Computed values

At the r²SCAN level, VIBr in Pna21 shows a density of 5.04 g/cm³ and a cohesive energy of 3.39 eV/atom.

At the r²SCAN level, Ba2ScOsO6 in I4/mmm shows a density of 7.41 g/cm³ and a cohesive energy of 6.11 eV/atom.

At the G₀W₀@r2SCAN level, B1 F6 K2 Na1 in Fm3̄m, no. 225 shows a least direct gap by G0W0 from r2SCAN of 12.03 eV and an excess of the least direct gap over the band gap by G0W0 from r2SCAN of 0.00 eV.

According to r²SCAN, orthorhombic KCaF₃ in Pnma, no. 62 has a density of 2.73 g/cm³, an energy above competing phases of 1 meV/atom and a cohesive energy of 4.83 eV/atom. In the lab, KCaF3 (Pnma) shows a density of 2.67 g/cm³ (single crystal, laser host, lightly Yb-doped).

At the HSE06 with spin-orbit coupling level, S2 Sc1 Tl1 in P6₃/mmc, no. 194 shows an excess of the least direct gap over the band gap by HSE06 with spin-orbit coupling of 1.38 eV and a narrowing of HSE06's band gap by spin-orbit coupling of 0.20 eV.

At the LDA level, cubic CsK₂Sb (compare: elements) shows a theoretical band gap in LDA of 1.26 eV. As measured, CsK2Sb (Fm-3m) has a band gap of 1.0 eV.

At the PBE level, Ce1 Co1 Si1 in P4/nmm, no. 129 shows a largest atomic moment of 0.64 μB, a magnetisation of 0.26 T, a size of the spin polarisation at Fermi level of 88 % and a lead of parallel spins over the best other order of 1 meV per magnetic atom.

At the r2SCAN+rVV10 level, SrPbP2S6 in P21 shows a density of 3.89 g/cm³, an energy above competing phases of 1 meV/atom and a cohesive energy of 4.01 eV/atom.

At the r2SCAN+rVV10 level, Ir1 Sn1 Y1 in P6̄2m, no. 189 shows a theoretical band gap of 0.00 eV.

At the r2SCAN+U level, Hg1 Ni1 O2 in R3̄m, no. 166 shows a volume of 12.9 Å³/atom.

At the r²SCAN level, Ge1 Pa1 Pt1 in P6̄m2, no. 187 shows a volume of 20.1 Å³/atom.

According to r2SCAN+U fit to orders, mean field, Co2 Ni2 O5 Zn1 in R3̄m, no. 166 has a mean-field Néel temperature by the fit to orders of 369 K.

At the r²SCAN level, As1 Si1 in P6₃/mmc, no. 194 shows a density of 3.57 g/cm³, an energy above competing phases of 16 meV/atom and a cohesive energy of 3.88 eV/atom. Measurements on As1 Si1 (C2/m) find a density of 3.76 g/cm³.

At the r²SCAN level, PdBi2 in Pnnm shows a net moment of 0.00 μB/atom.

At the r2SCAN+rVV10 level, Cu3 O4 Rb1 in Cmmm, no. 65 shows a density of 4.51 g/cm³, an energy above competing phases of 69 meV/atom, a cohesive energy of 3.98 eV/atom and a states at Fermi level of 0.02 per eV per atom.

At the r²SCAN level, O6 Pu1 Ru1 Sr2 in I4/m, no. 87 shows a volume of 13.9 Å³/atom.